compound, symmetry, method, result
Ag3TaS4, P-43m, r²SCAN+rVV10 and r²SCAN, electron Fröhlich coupling constant 0.221; electron polaron binding energy 8.7 meV; electron effective mass including polaronic renormalisation 0.57 m_0; Fröhlich polaron coupling constant for holes 0.277; hole polaron binding energy 11 meV; hole-polaron mass m_pol 0.85 m_0
YS2, P21/c, r²SCAN, electron Fröhlich coupling constant 0.889; electron polaron binding energy 30 meV; electron effective mass including polaronic renormalisation 0.46 m_0; Fröhlich polaron coupling constant for holes 1.13; hole polaron binding energy 39 meV; hole-polaron mass m_pol 0.58 m_0
BaLa2PtO5, P4/mbm, r²SCAN, electron Fröhlich coupling constant 2.48; electron polaron binding energy 113 meV; electron effective mass including polaronic renormalisation 1.2 m_0; Fröhlich polaron coupling constant for holes 4.59; hole polaron binding energy 218 meV; hole-polaron mass m_pol 8.9 m_0
Zn2(BO3)(OH), P21, r²SCAN, electron Fröhlich coupling constant 2.07; electron polaron binding energy 126 meV; electron effective mass including polaronic renormalisation 0.70 m_0; Fröhlich polaron coupling constant for holes 5.52; ⟨ħω_LO⟩ 59 meV
Ba2SrSeO6, Fm-3m, r²SCAN, electron Fröhlich coupling constant 2.48; electron polaron binding energy 133 meV; electron effective mass including polaronic renormalisation 0.87 m_0; Fröhlich polaron coupling constant for holes 5.64; ⟨ħω_LO⟩ 52 meV
SrGa2S4, Cccm, r²SCAN, electron Fröhlich coupling constant 1.40; electron polaron binding energy 47 meV; electron effective mass including polaronic renormalisation 0.61 m_0; Fröhlich polaron coupling constant for holes 2.11; hole polaron binding energy 72 meV; hole-polaron mass m_pol 1.5 m_0
SnSbBS4, P21, r²SCAN+rVV10 and r²SCAN, electron Fröhlich coupling constant 1.73; electron polaron binding energy 36 meV; electron effective mass including polaronic renormalisation 0.74 m_0; Fröhlich polaron coupling constant for holes 2.88; hole polaron binding energy 62 meV; hole-polaron mass m_pol 2.6 m_0
MgB2C2, Pnnm, r²SCAN, electron Fröhlich coupling constant 0.604; electron polaron binding energy 46 meV; electron effective mass including polaronic renormalisation 0.71 m_0; Fröhlich polaron coupling constant for holes 0.655; hole polaron binding energy 50 meV; hole-polaron mass m_pol 0.96 m_0
K3(B12H12)Br, R-3m, r²SCAN, electron Fröhlich coupling constant 3.92; electron polaron binding energy 73 meV; electron effective mass including polaronic renormalisation 1.1 m_0; Fröhlich polaron coupling constant for holes 8.10; ⟨ħω_LO⟩ 18 meV
Ca2InGaO5, Cmc21, r²SCAN, electron Fröhlich coupling constant 1.54; electron polaron binding energy 105 meV; electron effective mass including polaronic renormalisation 0.46 m_0; Fröhlich polaron coupling constant for holes 4.43; hole polaron binding energy 319 meV; ⟨ħω_LO⟩ 67 meV
Sr4Bi2O, I4mm, r²SCAN+rVV10 and r²SCAN, electron Fröhlich coupling constant 1.10; electron polaron binding energy 22 meV; electron effective mass including polaronic renormalisation 0.28 m_0; Fröhlich polaron coupling constant for holes 1.33; hole polaron binding energy 27 meV; hole-polaron mass m_pol 0.46 m_0
GeO2N, Pm, r²SCAN+rVV10 and r²SCAN, electron Fröhlich coupling constant 2.50; electron polaron binding energy 152 meV; electron effective mass including polaronic renormalisation 1.7 m_0; Fröhlich polaron coupling constant for holes 5.31; hole polaron binding energy 340 meV; ⟨ħω_LO⟩ 59 meV